Computed values

Task: estimate the r2SCAN+rVV10 result for cubic ScS(100) on top of tetragonal Th2N2Te(103) (remark: this method failed a lab check: work of separation).
Answer: work of separation W_sep 0.923 J/m^2